Simulation summary

hydroxylated monoclinic HfO2(-111) surface (2.3 terminal OH/nm², 2.3 bridging OH/nm²), surface O atom (bonded to 3 Hf, and to Hf of the adsorbate; 1.2 Å below the adsorbate-free surface's top heavy atom) beside the adsorbed product of the step O-Hf(NMe2)3* + O3 → O-Hf(NMe2)2(NMeCH2-OOOH)* (earlier: Hf(NMe2)4 binds at O-H and loses NMe2 as HNMe2), surface coverage 0.76 nm⁻² / r2SCAN+rVV10 (remark: the product may have lower forms) / shortest O–Hf bond: 2.19 Å / length of the longest oxygen–hafnium bond: 2.30 Å / d(O–Hf_ads): 2.22 Å